{"compound": "Zr2Ni7", "space_group": "C2/m", "method": "r2SCAN", "net magnetization [μB per atom]": 0.0}